Computed values

Ba3WO3N2 in I4cm; r2SCAN+rVV10; volume per atom 18.2 A^3/atom
L12 Mn3Rh; r²SCAN; net magnetic moment μ 0.97 μB per atom
O2 Sr1 Zn1 in No. 62; r2SCAN with independent particles and HSE06's gap, at long wavelengths; independent-particle birefringence Δn in the long-wavelength limit 0.040; n(0) (IPA) 1.90
F1 Sb1 Se1 Sr1 in No. 11; r2SCAN+rVV10; heat of formation -2.25 eV/atom
HfPtZn in Cmcm; isotropic Eliashberg theory in PBEsol; superconducting transition temperature from isotropic Eliashberg theory 1.5 K
RhSeCl in C2/m; r2SCAN+rVV10; mass density 5.81 g cm⁻³; energy relative to the most stable decomposition products 13 meV/atom; cohesion energy 4.03 eV/atom
alpha-glycine (C2H5O2N) in P21/c; r2SCAN+D4; N EFG Vzz 2.68 10²¹ V/m²; EFG asymmetry parameter η at N 0.53; upper NQR transition frequency ν_+ of ¹⁴N 1.170 MHz
Br3 Na1 in No. 166; r²SCAN; ion-clamped dielectric constant 3.67; lowest zone-center optical phonon frequency 57 cm⁻¹; highest optical phonon frequency for q → 0 including the nonanalytic term 231 cm⁻¹
Ag1 Br2 K1 in No. 166; optB86b-vdW; net magnetic moment μ 0.00 μB per atom
Bi(CO3)(OH) in No. 33; r²SCAN; volume per atom 13.7 A^3/atom
SrSiN2 in P21/c; r2SCAN+rVV10; mass density 4.38 g cm⁻³; energy relative to the most stable decomposition products -93 meV/atom; cohesion energy 5.55 eV/atom
Be2 Pd1 in No. 139; r²SCAN; volume per atom 10.3 A^3/atom